{"compound": "orthorhombic FeCoNi₃(010) surface", "space_group": "Cmcm, #63", "system": "17.3 Å slab", "method": "r2SCAN", "work function [eV]": 4.56}
{"compound": "tetragonal PdCuGa(100) surface", "space_group": "I4mm, #107", "system": "7.7 Å slab", "method": "LDA", "work function [eV]": 4.80}
{"compound": "hexagonal Ca₃MnGa₃Ge₂(10-10) surface", "space_group": "P-62m, #189", "system": "12.0 Å slab", "method": "HSE06", "work function [eV]": 2.91}
{"compound": "tetragonal Zr₂Sn(101) surface", "space_group": "I4/mcm, #140", "system": "4.4 Å slab", "method": "v2-sregTM", "work function [eV]": 3.93}
{"compound": "D023 zirconium trialuminide(100) surface", "system": "10.0 Å slab", "method": "LDA", "work function [eV]": 4.45, "measured": "ZrAl3 (phase not stated): work function 3.31 eV (1400 K, approximate)"}
{"compound": "Ti2Ge", "space_group": "I4/mmm", "system": "(001) surface, 7.1 Å film", "method": "r2SCAN+SOC", "work function [eV]": 3.51}
{"compound": "trigonal MnFe₂Ni(11-20) surface", "space_group": "P3m1, #156", "system": "6.1 Å slab", "method": "HSE12s", "remark": "doubtful: the cells may differ in a second way, such as a distortion that only some of them made, so their differences needn't come from the stated change", "work function [eV]": 3.64}
{"compound": "CaAu₂In₂", "system": "slab model of the (100) surface, around 9 Å in thickness, indices relative to the ordered structure's axes", "method": "PBEsol", "work function [eV]": 3.96}
{"compound": "monoclinic Pd₂Au₄In₃(001) surface", "space_group": "C2/c, #15", "system": "7.6 Å slab", "method": "r2SCAN", "work function [eV]": 4.64}
{"compound": "HfTaC2", "space_group": "P4/nmm", "system": "(100) surface, 9.6 Å film", "method": "r2SCAN", "work function [eV]": 3.64}
{"compound": "hexagonal Ag₃ZnIn₃(0001) surface", "space_group": "P6₃/mmc, #194", "system": "4.5 Å slab", "method": "PBEsol", "work function [eV]": 4.07}
{"compound": "monoclinic VSnS₄(001) surface", "space_group": "P2₁/c, #14", "system": "9.3 Å slab", "method": "vdW-DF-cx", "work function [eV]": 4.85}
{"compound": "BaGa2Si2", "space_group": "Cmcm", "system": "(100) surface, 6.4 Å film", "method": "PBEsol", "work function [eV]": 3.74}
{"compound": "BaAu2InBi", "space_group": "I-4m2", "system": "(100) surface, 4.7 Å film", "method": "r2SCAN+D3(BJ)-ATM+SOC", "work function [eV]": 3.41}
{"compound": "V₂Ga", "system": "slab model of the (110) surface, approximately 11 Å thick", "method": "LDA", "remark": "doubtful", "work function [eV]": 4.87}
{"compound": "VSn", "space_group": "I4/mmm", "system": "(001) surface, 7.4 Å film", "method": "rSCAN", "work function [eV]": 4.55}